Cu2ZnSiS2Se2 (space group Fmm2), at 8 GPa by HLE16 (remark: doubtful) => directional harmonic mean hole mass ⟨1/mh*⟩⁻¹ 0.649 m_0
Ba5Sb2OSe (space group P4/mmm) by r2SCAN meta-GGA => directional harmonic mean hole mass ⟨1/mh*⟩⁻¹ 0.285 m_0